Crystal; Symmetry; Functional; Calculated energy gap [eV]
ZnAl3AsSe4; P1; PBE0; 3.98